When TiMo6 in R-3m is calculated with DFT (r2SCAN), the heat of formation is -0.1 eV/atom.

We ran DFT (r2SCAN) on Co3Ga2Ge2 in Immm and found that its average volume per atom is 13 Å^3/atom.

We ran hybrid DFT (HSE06) on Be2GeSiAs4 in I-4, #82 and found that its calculated band gap is 1.3 eV.

We ran DFT (r2SCAN) on Rh3TlSnS2 in R-3m, #166 and found that its shortest Rh–S bond length is 2.30 Å, its shortest Rh–Sn bond length is 2.82 Å and its shortest Rh–Tl bond length is 2.83 Å.

When C18H32CuN2O16 in P-1 is calculated with r2SCAN+rVV10, the N 2p orbital occupancy per atom is 3.5, the DOS-weighted average of E − E_VBM over occupied N 2p states is -7.24 eV, the H 1s orbital occupancy per atom is 0.5, the DOS-weighted average of E − E_VBM over occupied H 1s states is -6.46 eV, the Cu 3d orbital occupancy per atom is 9.2 and the DOS-weighted average of E − E_VBM over occupied Cu 3d states is -1.88 eV.

When Ba2PdAu in P4/mmm, #123 is calculated with DFT (r2SCAN), the bare plasma frequency ωpl is 3.99 eV, the vF,rms is 5.87 ×10⁵ m/s, the resistivity–mean free path product (ρλ) is 19.7 ×10⁻¹⁶ Ω m², the minimum plasma energy ħω_p is 3.70 eV, the ħω_p (max) is 4.12 eV and the resistivity scaling figure of merit ρλ for the best axis is 18.0 ×10⁻¹⁶ Ω m².

When TiVInC in P-3m1 is calculated with DFT (r2SCAN), the shear modulus of elasticity is 107 GPa, the elastic modulus (E) is 257 GPa, the ν is 0.20, the theoretical density is 6.62 g/cm^3, the bulk modulus (K) is 144 GPa and the universal anisotropy index A^U is 0.03.

We ran DFT (r2SCAN) on Ag2Sn2Bi in P4/mbm and found that its volume-normalised absorption cross-section of a small spherical particle in water over 400–700 nm is 8.5 μm²/μm³ and its volume-normalised absorption cross-section of a small spherical particle in water over 700–1350 nm is 1.9 μm²/μm³.

When double perovskite Nd2MgTiO6 is calculated with DFT (r2SCAN), the Pugh's ductility index (B/G) is 1.80, the longitudinal wave speed cL is 6.75 km s⁻¹, the sound velocity vT (shear mode) is 3.81 km s⁻¹, the average speed of sound is 4.24 km s⁻¹, the θD is 553 K and the κL,min is 1.5 W m-1 K-1.

When Nd2NiB10 in Pbam, #55 is calculated with DFT (r2SCAN), the unscreened Drude ħω_p is 3.15 eV, the minimum unscreened ħω_p over polarizations is 2.64 eV, the ħω of the lowest plasmon is 18.95 eV, the solar absorptance αs (opaque) is 54 %, the luminous transmittance of a 10 nm thick film is 35 % and the width of the hyperbolic frequency range is 0.00 eV.

When Hf3Ni2Pd2As4 in Pm, #6 is calculated with hybrid DFT (HSE06), the calculated Eg^SOC is 0.00 eV.

We ran DFT (r2SCAN) on CoNi9Ge2 in P4/mmm, #123 and found that its Ge 4p orbital occupancy per atom is 3.1 and its occupied Ge 4p band centre relative to EF is -5.02 eV.